First-principles data

cubic Hf₂CoPd [No. 225]
functional: r2SCAN meta-GGA
remark: the magnetic order is undecided
maximum local moment m_max: 1.50 Bohr magnetons
μ_0M_s: 0.11 T
abs(P(EF)): 7 %
FM stabilisation energy against the most favourable competing order: 3 meV per magnetic atom

triclinic Ag₃Mn(IO₃)₆ [No. 2]
functional: r2SCAN meta-GGA
remark: the magnetic order is undecided
maximum local moment m_max: 3.30 Bohr magnetons
μ_0M_s: 0.11 T
FM stabilisation energy against the most favourable competing order: -1 meV per magnetic atom